CN₃Nb₂V₂ (Imm2); MACE-MPA-0 (machine-learned potential); lowest optical phonon at the zone centre (negative if imaginary) 154.4 cm⁻¹
Bi₂NbTa (Imm2), (010) surface, 7.8-Å-thick slab; hybrid DFT (HSE06) (remark: doubtful: the step to a band edge, which was taken from another method's bands, may not hold here); work function 4.0 eV
Al₅AsSb₄ (I4̄); DFT (PBE); density 4.021 g/cm³; mean distance to the nearest neighbour 2.598 Å; lattice constant a 9.689 Å; lattice constant c 6.131 Å; mean distance from Sb to its 4 nearest neighbours 2.692 Å
AlGa₃Mg₂O₈ (Cm), neutral antisite Mg on the Ga sublattice (Mg_Ga) (4-fold site), 28-atom cell, μi = μi(pure element); PBE+D3 (remark: doubtful: it includes the strain energy of another functional's geometry); defect formation energy 0.1 eV
tungstenite (tungsten disulfide) (P6₃/mmc), neutral S vacancy (V_S), biaxial ε∥ = +2.4% on (0001), 24 atoms/cell; hybrid DFT (HSE06); calculated widest gap near the Fermi level 0.674 eV; calculated gap between filled and empty levels 0.674 eV; vs experimental value: undoped WS2 (2H, P63/mmc): band gap 1.3 eV (indirect)
GeSb2Se2Te2 (R3m); rev-vdW-DF2; lattice constant a 4.161 Å; lattice constant c 39.89 Å
Ca2N (R-3m), (11-20) surface, 7.1 Å film; DFT (PBEsol); mean distance to the nearest neighbour 2.213 Å; distance between the film's outermost nuclei 5.358 Å; shortest distance between two atoms 2.169 Å
AlGa₃N₆Sc₂ (C2/m); DFT-LDA; volume 10 Å³/atom
AlInO₆Sc₂ (R3), Pb-on-Al substitution (Pb_Al), sublattice concentration 1/4; r2SCAN+rVV10 (remark: doubtful: it includes the strain energy of another functional's geometry); substitution energy 7.0 eV
Pd₄Y₃ (R3̄); DFT (r2SCAN); lattice constant a 13.21 Å; lattice constant c 5.730 Å
HfZr2CN2 (Imm2), (010) surface, 4.6 Å film; DFT (PBE); surface energy 1.6 J/m2
HfN₂Ta (P6̄m2); DFT-LDA; volume 11 Å³/atom
Ag₈As₈Ba₃Sr (I4/mmm); DFT (PBE); density 6.855 g/cm³; mean distance to the nearest neighbour 2.822 Å; lattice constant a 6.370 Å; lattice constant c 23.43 Å; mean distance from Ba to its 16 nearest neighbours 3.599 Å; mean distance from Sr to its 16 nearest neighbours 3.526 Å
LaMn₂Si₂ (I4/mmm), (101) surface, 11.3-Å-thick slab; DFT (r2SCAN) (remark: doubtful); work function 4.6 eV
body-centered cubic molybdenum, (001) surface, 6.3-Å-thick slab; DFT (PBEsol); surface energy 3.6 J/m2; vs experimental value: Mo (bcc, Im-3m): mean surface energy 2.2 J/m²
manganese(III) chloride (P3₂12), nanosheet, 1 monolayer; hybrid DFT (HSE06) (remark: not the ground state); net moment 1.0 μB/atom
WC-type tungsten mononitride, (112̄0) surface, 10.0-Å-thick slab; DFT (PBE); mean distance to the nearest neighbour 2.151 Å; distance between the film's outermost nuclei 8.460 Å; shortest distance between two atoms 2.106 Å
Ge₃Si₅ (Pm); HSE06@PBE; calculated widest gap near the Fermi level 0.985 eV; calculated gap between filled and empty levels 0.985 eV
AgCuSn (I4/mmm), Zn-on-Sn substitution (Zn_Sn), doped with 25% zinc; DFT-LDA; density of states within about 0.4 eV of the Fermi level 0.348 states/eV per atom
Heusler-type trimanganese silicide, neutral antisite Si on the Mn sublattice (Si_Mn) (next to 8 Mn), 32-atom host supercell; DFT (PBE) (remark: doubtful); mean outward shift of the defect site's first shell of neighbours -0.028 Å; largest shift of a host atom 0.032 Å
CdPbSeTe (R3m), (112̄0) surface, 4.4-Å-thick slab; DFT (PBE); electron affinity 3.2 eV
GeO₈Sn₃ (Immm), Ga-on-Sn substitution (Ga_Sn) (site 2 of 2), sublattice concentration 1/6; revPBE+D3(BJ) (remark: doubtful); net spin moment of the cell 0.137 μB; largest spin moment on one atom 0.031 μB
cubic aluminum fluoride, neutral F self-interstitial (Fᵢ), 32-atom host supercell; DFT (PBEsol); largest shift of a host atom 0.031 Å
aluminum antimonide, slab model of the (112̄0) surface, film thickness ~11 Å; hybrid DFT (HSE06); calculated band gap 1.7 eV